hybrid DFT (HSE06) run on tetragonal barium indium oxide (BaIn₂O₂) in #141 finished: lowest ω_opt(Γ) (< 0 if imaginary) = -305.3 cm^-1
rVV10 run on NbTe2 in P63/mmc finished: formation energy = -0.37 eV/atom